Simulation summary

Within rev-vdW-DF2, monoclinic MnPdSeS3 (Cm) (uniaxially strained by -0.8% along [010]) is found to have a largest atomic spin magnetic moment of 2.624 μ_B, a strain-induced change in total energy of 0.432 meV/atom and a uniaxial stress (tension positive) of -0.881 GPa.

Within PBEsol, rhombohedral In3Al2P3As2 (R3m) (at p = 2 GPa) is found to have a mh* (harmonic average over directions) of 0.185 m₀.

Within PBEsol, rhombohedral Pd6Cu (R-3) is found to have a K0 of 199 GPa.

monoclinic Ba2CN2Cl2 (C2/m) was studied in PBEsol, where its average electron effective mass equals 0.48 m₀.

monoclinic MgAgAlSe3 (Cm) was studied in LDA, where its calculated direct band gap equals 0.751 eV.

orthorhombic Al2TiO5 (Pnnm) ((010) plane strained biaxially by +2%) was studied in PBEsol, where its average electron effective mass equals 2.12 m₀.

Within GFN1-xTB (tight binding), monoclinic ZrS3 (P21/m) (uniaxially strained by -2.25% along [001]) (remark: doubtful: it relaxed to a cell whose proportions differ from the given one's by over 8%) is found to have a volume per atom of 18.8 Å³/atom.

Within PBEsol, tetragonal BaLa2N2 (I4/mmm) is found to have a volume per atom of 25.7 Å³/atom.

Within r2SCAN, tetragonal Al2SSe2 (I41md) (under uniaxial strain of -3.6% in the [110] direction, other dimensions fixed) is found to have an average electron effective mass of 0.41 m₀.

Within PBEsol, CrSbS2 (C2/m) (remark: doubtful: it relaxed to a cell whose proportions differ from the given one's by over 8%) is found to have a K0 of 79 GPa.

Within LDA, orthorhombic GaAlNBi (Pmn21) is found to have a density of states N(E) averaged over approximately EF ± 0.2 eV of 0.300 states/eV per atom.

hexagonal TiPtSi (P63mc) was studied in r²SCAN+rVV10, where its calculated energy band gap equals 0.00 eV.